Within r2SCAN, LaZnSn<sub>2</sub>Si (space group I4mm) (at the lattice parameters of LaZnAl<sub>2</sub>Si) is found to have an out-of-plane (c-axis) ρλ product of 18.75 10⁻¹⁶ Ω m².
Na4OBrI (space group I4mm) was studied in SevenNet-l3i5 (machine-learned potential) (remark: without LO-TO splitting), where its highest-frequency Γ mode without LO–TO splitting equals 366 cm^-1.